{"formula": "AlH(CH3)I* → AlHI* + CH3* on the Al-terminated γ-TiAl (110) surface", "xc": "optB88-vdW//rev-vdW-DF2", "remark": "the same calculation in rev-vdW-DF2 missed its lab check", "activation energy (E_a) relative to the adsorbed reactant state [eV]": 0.40, "TS energy vs. gas-phase reactant [eV]": -1.48}
{"formula": "reaction Al(C2H5)3* → Al(C2H5)2* + C2H5* on Al/Ni-terminated NiAl(110) precovered with 3.2 C2H5 per nm²", "case": "supercell area of 0.94 nm²", "xc": "RPBE//rev-vdW-DF2", "remark": "the saddle has no imaginary mode on a rigid slab; the reactant is unbound in this method, so this means little", "activation energy (E_a) relative to the adsorbed reactant state [eV]": 0.17}
{"formula": "the reaction SiN(C(CH3)(NCH3))(CH3)* → Me-amd* + Si* on Si-terminated IrSi(011) (axes b < a < c)", "case": "Me-amd: N,N'-dimethylacetamidinate", "xc": "rev-vdW-DF2", "remark": "this method missed its lab check", "activation energy (E_a) relative to the adsorbed reactant state [eV]": 0.96}
{"formula": "Mo(CH2CHCH2)(CO)2(a) → Mo(CO)2(a) + CH2CHCH2(a) on the molybdenum (110) surface", "xc": "rev-vdW-DF2", "remark": "this method missed its lab check; the barrier may be too low, as DFT didn't follow the whole path", "activation energy (E_a) relative to the adsorbed reactant state [eV]": 0.66}
{"formula": "CH3CNCH3(ads) → CH3CNCH2(ads) + H(ads) on IrAl(110) with mixed Al/Ir termination", "xc": "rev-vdW-DF2", "remark": "this method missed its lab check; a stray imaginary mode, so a lower structure may lie near", "activation energy (E_a) relative to the adsorbed reactant state [eV]": 1.16}
{"formula": "reaction AlH2(hfac)* → AlH(hfac)* + H* on Rh(111)", "case": "hfac: hexafluoroacetylacetonate", "xc": "optB88-vdW//rev-vdW-DF2", "remark": "the same calculation in rev-vdW-DF2 missed its lab check; the barrier may be too low, as DFT didn't follow the whole path", "activation energy (E_a) relative to the adsorbed reactant state [eV]": 0.04, "TS energy vs. gas-phase reactant [eV]": -2.95}
{"formula": "Ti(C2H5)(CH3)Cl2* → Ti(C2H4)(CH3)Cl2* + H* on the Al-terminated Al3Ti(110) surface", "xc": "RPBE//rev-vdW-DF2", "remark": "further bonds break past the saddle", "activation energy (E_a) relative to the adsorbed reactant state [eV]": 0.99}
{"formula": "the reaction cyclo[CH2CH2CH2CH2CH]* → cyclo[CH2CH2CH2CHCH]* + H* on Al-terminated RuAl(100)", "xc": "r²SCAN+rVV10//rev-vdW-DF2", "remark": "the same calculation in rev-vdW-DF2 missed its lab check", "activation energy (E_a) relative to the adsorbed reactant state [eV]": 1.14}